DFT results

| Formula | Space group | System | Theory | Remark | Net spin on the atom (in its Voronoi cell) [electrons] |
|---|---|---|---|---|---|
| alpha-Al2O3 | R-3c | interstitial N, charge +1, spin 1, about C1 symmetry, nucleus: Al with 5 O at 1.78 to 2.00 Å and 1 N at 1.90 Å, 1.9 Å from the atom with the most spin | DD-PBE0 on HSE06 geometries | a lower, rearranged state exists; the ground state is unsure | 0.031 |